DFT results

* originally pristine, bare β-phase Si₃N₄(101̄0) surface with 3 O in place of 2 N at each of 3.0 locations per square nanometer, lateral cell area of 1.32 nm²: r2SCAN+rVV10 (remark: a rebuilt layer, which a real surface needn't reach; from a provisional projection; this coverage is unstable against its neighbours, or a lower structure was missed) O-Si ICOHP (avg.), added O attached to 2 Si -8.39 eV, avg. O-Si bond order from ICOBI, added O on 2 Si 0.74
* chlorine-on-oxygen substitutional defect in amorphous indium-gallium-zinc oxide (In:Ga:Zn molar ratio of 3:1:1), site: O, original bond lengths: O–Zn 2.00 and 2.06 Å, O–In 2.12 and 2.21 Å: DD-PBE0 (remark: a learned potential made the glass; not checked against measurements; one site in one model) reaction energy Er for occupying the vacant O site from ½Cl₂ (charge state going from 0 to +1, electron chemical potential at the CBM, negative if downhill) -2.03 eV, reaction energy Er for occupying the vacant O site from ½Cl₂ (charge state going from +2 to +1, electron chemical potential at the CBM, negative if downhill) -2.28 eV
* clean Cu(111), reaction SiMe3(NHSiMe3) → SiMe3* + NHSiMe3* (SiMe3(NHSiMe3) = hexamethyldisilazane), lateral cell area: 0.88 nm²: rev-vdW-DF2//r2SCAN+rVV10 (remark: r2SCAN+rVV10 missed its lab check on barriers; crowded by its periodic images) surface reaction barrier starting from the adsorbed state 1.68 eV, apparent activation energy relative to the separated reactants 1.05 eV
* amorphous InGaZnO4 of low density (4.75 g/cm³), O atom (bonded to 2 In and 2 Zn; 2.71 Å from the defect) at an O vacancy (charge +2; the missing O was bonded to 1 In and 3 Zn; nearest metals In at 2.0 Å, Zn at 2.0 Å, Zn at 2.3 Å, Zn at 3.1 Å and Zn at 3.2 Å): LAK on r2SCAN geometries (remark: such values missed their lab check; a learned potential made the glass) ¹⁷O NMR quadrupolar coupling parameter C_Q -2.78 MHz
* CH4 adsorbed on Rh(111) precovered with 4.0 CHC per nm², 1.01 nm² cell: rev-vdW-DF2 (remark: this method missed its lab check on clean surfaces; the surface itself rearranges) Ead (negative = bound) -0.22 eV, weakening of adsorption relative to the clean surface (positive if weaker) -0.08 eV
* an isolated pair of neutral Ar and Ge atoms, lowest electronic state found: scalar-relativistic r2SCAN HOMO energy at 1.1 Å -3.39 eV, HOMO energy at 1.2 Å -3.44 eV, HOMO energy at 1.3 Å -3.51 eV, HOMO energy at 1.4 Å -3.58 eV, HOMO energy at 1.5 Å -3.66 eV, HOMO energy at 1.6 Å -3.74 eV
* ordered Ga₀.₁₂₅Al₀.₈₇₅N (Cm, monoclinic), substitutional La on the Al site, chemically ordered alloy, 2a site, 4 N neighbors, mean bond length 1.90 Å: DD-RSH-CAM nearest-neighbor La-N distance (charge state +2) 2.22 angstrom, La displacement from the ideal lattice site, charge state +2 0.14 angstrom, nearest-neighbor La-N distance (charge state +1) 2.25 angstrom, La displacement from the ideal lattice site, charge state +1 0.15 angstrom, nearest-neighbor La-N distance (charge state 0) 2.26 angstrom, La displacement from the ideal lattice site, charge state 0 0.01 angstrom
* CH₂N* → HCN* + H* on the Al-terminated RuAl(100) surface: r2SCAN+rVV10//rev-vdW-DF2 (remark: not checked against measurements) ΔrE for separately adsorbed species 0.33 eV
* homogeneous gas reaction in which NbF₅ and TiCl₄ swap ligands to yield NbClF₄ and TiCl₃F: collision-limit rate theory on ωB97M-V//ωB97X-D3(BJ) (remark: not checked against measurements; no saddle was found, and the real rate may be far lower; one step's saddle wasn't found in DFT) log10 of an upper limit on the reaction probability per collision at 100 °C in the high-pressure limit -0.1, log10 of an upper limit on the reaction probability per collision at 200 °C in the high-pressure limit -0.1, log10 of an upper limit on the reaction probability per collision at 300 °C in the high-pressure limit -0.1, log10 of an upper limit on the reaction probability per collision at 400 °C in the high-pressure limit -0.1
* dissociation of gaseous RuBr₂(CO)₃ into RuBr₂(CO)₂ and CO: ωB97M-V//ωB97X-D3(BJ) (remark: not checked against measurements) bond dissociation energy (BDE) at 0 K 1.21 eV
* the gas-phase dissociative ionization e⁻ + V(SH) → V⁺ + SH + 2 e⁻: r2SCAN-D4//ωB97X-D3(BJ) (remark: not checked against measurements) reaction threshold energy from thermochemistry at 0 K 10.19 eV
* second transition state in the aqueous cleavage of the Si-N bond of Si(NHSiH3)2(OH)-NHSiH3 (a cluster model of silicon nitride) by HF with H3O⁺, 3 further explicit waters, etchant at 1 mol/L, its parts already together, associative path; at this point: H transfer: ωB97M-V/SMD//B3LYP-D4 Wiberg bond order (WBO) of the silicon–nitrogen bond to the leaving group 0.44, IAO charge on the central Si atom 1.80 e, q_IAO(leaving N) -0.94 e
* Pbcn-phase HfO₂ with Ni substituting 3.12% of the cations, compensated by O vacancies at 1.56% of O sites, zero pressure, one Hf₃₁NiO₆₃ SQS: LDA (remark: not checked against measurements) pseudocubic short-axis length 4.897 angstrom, intermediate pseudo-cubic cell parameter 5.136 angstrom, longest pseudocubic axis 5.600 angstrom
* clean Mo(110), reaction [C6H5N]H* + Mo(NMe2)4 → [C6H5N]Mo(NMe2)3* + HNMe2 (Mo(NMe2)4 = tetrakis(dimethylamido)molybdenum) at a full inhibitor layer of aniline (bound by aniline → C6H6N* + ½ H2; 2.6 per nm²), at a gas pressure of 10 Pa, in a 1.54 nm² simulation cell: transition-state theory on optB88-vdW//r2SCAN+rVV10 (remark: not checked against measurements; with estimated vibrations) log₁₀ of the net reaction rate per surface site (s⁻¹) at 150 °C, side reactions ignored -14.5, log₁₀ of the net reaction rate per surface site (s⁻¹) at 250 °C, side reactions ignored -12.7, log₁₀ of the net reaction rate per surface site (s⁻¹) at 350 °C, side reactions ignored -11.5
* the reaction Cu(hfac)(vtms)* → Cu(vtms)* + hfac* on Al-terminated θ-CuAl2(001), hfac: hexafluoroacetylacetonate, vtms: vinyltrimethylsilane, SiC5H12: r2SCAN+rVV10//rev-vdW-DF2 (remark: this method puts whole depositions too far uphill; the surface itself rearranges) ΔrE for separately adsorbed species -1.00 eV
* reaction Ru(CH2CHCHCH2)(PhEt)(g) + 24 O3(g) → Ru(s) + 12 CO2(g) + 8 H2(g) + 24 O2(g), PhEt: ethylbenzene: rev-vdW-DF2 (remark: this method missed its lab check, putting depositions too far uphill) reaction energy from total electronic energies -78.99 eV, Gibbs free energy of reaction at 200 °C and 1 bar partial pressure of each gas -92.27 eV, Gibbs free energy of reaction at 300 °C and 1 bar partial pressure of each gas -94.83 eV, Gibbs free energy of reaction at 400 °C and 1 bar partial pressure of each gas -97.36 eV